Computed values

## ScBP<sub>2</sub> (space group Amm2), at 4 GPa
DFT-PBEsol results
average volume per atom: 14.7 Å³ per atom

## WZrO<sub>5</sub> (space group I4mm), at 6 GPa
DFT-PBE results
average volume per atom: 18.7 Å³ per atom